Crystal & Symmetry & Case & Functional & Remark & Theoretical band gap [eV] \\
\hline
In$_{3}$S & Imm2 & - & LDA & doubtful: it relaxed to a cell whose proportions differ from the given one's by over 8% & 0.0 \\
Rb2K2AuBr2Cl & P2/m & +1.2% biaxial strain in the (001) plane & r2SCAN & - & 3.6 \\
caesium diuranate & C2/m & +2.25% biaxial strain parallel to (001), zero out-of-plane strain & B3PW91 & - & 3.7 \\
NbGeW$_{2}$Si$_{2}$ & Amm2 & - & HSE06 & - & 0.0 \\
Sr$_{5}$BiPO$_{2}$ & Cm & fixed Ba$_{5}$BiPO$_{2}$ cell & r2SCAN+D3(BJ) & - & 1.1 \\
Mo5Ru & C2/m & - & HSE12s & - & 0.0 \\
LaFe$_{2}$Sn & P6$_{3}$/mmc & - & HSE06 & - & 0.0 \\
Cd2Sn2TeSSe2 & Cm & - & r2SCAN+rVV10 & - & 0.3 \\